| Compound | Case | Theory | Remark | Result |
|---|---|---|---|---|
| HfO₂/SiO₂ gate stack on Si₀.₇₅Ge₀.₂₅(001) biaxially strained to Si | O vacancy (charge 0; at the Si0.75Ge0.25/SiO2 interface at the channel's upper face; nearest its centre are Si at 1.3 Å, Si at 1.3 Å and O at 2.2 Å) in a stack | PBEsol on HSE06 geometries | atoms' shifts narrowly missed their lab check; one small model of the interface; the alloy is an ordered stand-in | change in Si 2p binding energy on introducing the defect (initial-state model, 2-atom average at 1.3 Å from the defect centre) -0.17 eV; defect-induced initial-state O 1s CLS of a single atom at 2.2 Å from the centre of the defect 0.11 eV; defect-induced initial-state O 1s CLS of a single atom at 2.3 Å from the centre of the defect 0.09 eV; change in Si 2p binding energy on introducing the defect (initial-state model, 2-atom average at 3.1 Å from the defect centre) 0.07 eV; defect-induced initial-state Ge 2p CLS of a single atom at 3.1 Å from the centre of the defect 0.03 eV; defect-induced initial-state Si 2p CLS of a single atom at 3.2 Å from the centre of the defect 0.13 eV |
| interstitial O at the coincidence interface of tetragonal MoSi2(110) with bcc Ta(110) | one solute atom per 1.06 nm², matched at 3:7 surface cells, rotated by 24.7°, Ta strained by 1.4% and -3.1% | DFT (PBEsol) | the same calculation in r2SCAN missed its lab check; an idealized interface, with no sites tried inside the Ta; the conductor would break within itself first | effect of solute on work of separation, per solute atom, Rice-Wang (positive = cohesion-enhancing, negative = embrittling), Ta-side fracture surface carrying the solute -1.15 eV |
| a-InGaZnO₄ model prepared by cooling at 270 K/ps | Ga atom (neighbours O at 1.80, 1.88 and 1.89 Å; H at 1.61 Å; nearest metal Zn at 2.88 Å; 1.61 Å from the defect) at an O vacancy holding one H (charge +1; as H on metal; the missing O was bonded to 1 In and 2 Ga; nearest metals Ga at 1.8 Å, Ga at 2.0 Å, In at 2.5 Å, In at 3.2 Å and Zn at 3.2 Å) | r²SCAN ΔSCF | not checked against measurements; a learned potential made the glass; includes a lasting rearrangement of the glass; without the cell's charged background, about 0.2 eV higher per unit of positive charge | Ga 2p binding energy relative to the average for gallium in the defect-free film 0.70 eV |
| dissociative ionization channel e⁻ + InOF → InO⁺ + F + 2e⁻ (gas phase, cation as an ion–neutral complex) | - | CCSD(T)//ωB97X-D3(BJ) | not checked against measurements; a large triples correction | thermochemical onset at 0 K 12.96 eV |